At the r²SCAN level, the (121) facet of orthorhombic lanthanum lutetium oxide shows a surface energy of 1.20 J/m². At the r²SCAN level, the (100) facet of RhCd₆O₈ (#225) shows a surface energy of 0.84 J/m². According to r²SCAN, the (001) facet of AuPd₆Nb (#123) has a surface energy of 1.42 J/m². According to r²SCAN+rVV10, the (10-11) surface of RbHfSe2 (P-3m1) has a surface energy of 0.52 J/m². At the r²SCAN level, the (010) facet of DyPSe₄ (#2) shows a surface energy of 0.13 J/m². At the r²SCAN level, the (210) facet of orthorhombic magnesium germanium nitride (#33) (remark: may be polar) shows a surface energy of 2.05 J/m². According to r²SCAN+rVV10, the (202̄1) facet of Cd₂Na₇ (#164) has a surface energy of 0.34 J/m². At the r²SCAN level, the (301̄) facet of Sn₂Cd₂As₃P (#5) shows a surface energy of 0.61 J/m². According to r²SCAN, the (110) facet of ZnNi₄Zr (#216) (no spin) has a surface energy of 2.27 J/m². According to r²SCAN, the (310) surface of MgNb2O6 (Pbcn) has a surface energy of 1.20 J/m². According to r²SCAN, the (001) surface of Ti5VC3 (C2/m) has a surface energy of 2.01 J/m². According to r²SCAN, the (107) facet of Pt₂Pd₃ (#139) has a surface energy of 1.71 J/m². According to r²SCAN, the (103̄) facet of In₅Cu₂Zr₄ (#10) has a surface energy of 1.34 J/m². According to r²SCAN, the (001) facet of NiV₈ (#139) (no spin) has a surface energy of 2.98 J/m². According to r²SCAN, the (101) facet of InMg₂AgTe₄ (#121) has a surface energy of 0.39 J/m². At the r²SCAN+rVV10 level, the (311) facet of TiMg₆O₈ (#225) (remark: may be polar) shows a surface energy of 2.17 J/m². According to r²SCAN, the (112̄0) facet of 10H-zinc(II) sulfide (#186) has a surface energy of 0.54 J/m². At the r²SCAN+rVV10 level, the (001) facet of InAgGeS₄ (#82) shows a surface energy of 0.41 J/m². According to r²SCAN, the (110) facet of InPd₄Ge (#62) has a surface energy of 1.26 J/m². At the r²SCAN level, the (101) facet of Sc₂SbS (#62) shows a surface energy of 0.95 J/m². At the r²SCAN+rVV10 level, the (191) facet of Cu₅Si₂ (#63) shows a surface energy of 1.25 J/m². According to r²SCAN, the (110) facet of RhYGe₂ (#63) (remark: perhaps lowered by a distortion) has a surface energy of 1.22 J/m². At the r²SCAN+rVV10 level, the (110) surface of zinc-blende BePo (F-43m) shows a surface energy of 0.48 J/m². According to r²SCAN, the (22-1) surface of K3BP2 (C2/c) has a surface energy of 0.28 J/m².